Computed values

monoclinic P21/c HfO₂ co-doped with Sr (3.12%) and Mo (3.12%) on the cation sublattice, no applied stress, one SQS realization with cell contents Hf₃₀SrMoO₆₄
functional: r²SCAN+rVV10
remark: not checked against measurements
relative energy with respect to the ferroelectric Pca2_1 phase: -34.0 meV per formula unit

tetragonal ZrO₂:La,W (P42/nmc, 6.25% La and 3.12% W relative to all cations), no applied stress, one SQS realization with cell contents Zr₂₉La₂WO₆₄
functional: DFT-LDA
remark: the same calculation in r2SCAN+rVV10 missed its lab check
relative energy with respect to the ferroelectric Pca2_1 phase: -21.1 meV per formula unit

monoclinic P21/c HfO₂ with 6.25% cation-site Li doping and 4.69% of O sites vacant for charge compensation, no applied stress, one SQS realization with cell contents Hf₃₀Li₂O₆₁
functional: DFT (PBEsol)
remark: not checked against measurements
relative energy with respect to the ferroelectric Pca2_1 phase: -53.9 meV per formula unit

carbon-doped t-HfO₂ (P42/nmc), anion-site dopant fraction 1.56%, compensating oxygen-vacancy fraction 1.56% of O sites, no external stress, supercell composition Hf₃₂CO₆₂
functional: HSE06 on r²SCAN+rVV10 geometries
remark: the same calculation in r2SCAN+rVV10 missed its lab check; the tetragonal cell is distorted, and is tetragonal only on average
relative energy with respect to the ferroelectric Pca2_1 phase: 37.6 meV per formula unit

Hf₀.₇₅Zr₀.₂₅O₂ in the tetragonal P42/nmc structure with La replacing 6.25% of the cations, charge-balanced by vacancies on 1.56% of the O sites, no applied stress, one SQS realization with cell contents Hf₂₃Zr₇La₂O₆₃
functional: r²SCAN+rVV10
remark: this method missed its lab check; the tetragonal cell is distorted, and is tetragonal only on average
relative energy with respect to the ferroelectric Pca2_1 phase: 29.6 meV per formula unit

monoclinic P21/c HfO₂ co-doped with Al (6.25%) and V (6.25%) on the cation sublattice, no applied stress, one SQS realization with cell contents Hf₂₈Al₂V₂O₆₄
functional: DFT (r2SCAN)
remark: not checked against measurements
relative energy with respect to the ferroelectric Pca2_1 phase: -48.7 meV per formula unit